DFT results

copper substituting for silicon at the (211) twin boundary in C11b MoSi2, one segregated atom for every 0.85 nm² of boundary; RPBE (remark: not checked against measurements); E_seg,min (from a substitutional site in bulk MoSi2, negative if bound): -0.90 eV